According to r²SCAN, one additional F atom incorporated in an amorphous Ir45Ta55 matrix (most stable position in a single cell, tantalum neighbors at 2.08, 2.13 and 2.17 Å) (remark: a most stable site has a host atom moved to another place, and a lower one may have been missed; a learned potential made the glass) has a lowest of the three local vibrational mode (LVM) frequencies of F in the frozen host of 324 cm⁻¹, a F vibrational frequency (host atoms fixed, middle of three modes) of 368 cm⁻¹ and a frequency of the highest of three localized F vibrations with the host held fixed of 440 cm⁻¹.
At the rev-vdW-DF2 level, subsurface interstitial F under the Mo(111) surface (1.9 F atoms/nm², most stable site 2.15 to 4.3 Å deep) shows a smallest of the three fluorine vibration frequencies in the rigid-lattice approximation of 341 cm⁻¹, a middle of the three vibrational frequencies of F (host atoms fixed) of 500 cm⁻¹ and a frequency ν of the stiffest of the three localized F modes with the host held fixed of 549 cm⁻¹.
At the rev-vdW-DF2 level, the transition state for F diffusion into Co/Si-terminated CoSi(100) (F overlayer of areal density 5.1 nm⁻² (4 atoms per cell), most weakly held atom between its optimal sites on the surface and no more than 2.15 Å beneath it, remainder left adsorbed) (remark: the saddle leads to a state with another adatom moved) shows a ν⊥(F) (lower of two modes perpendicular to the path, fixed host) of 304 cm⁻¹ and a larger of the two fluorine normal-mode frequencies transverse to the reaction path with the host immobilized of 406 cm⁻¹.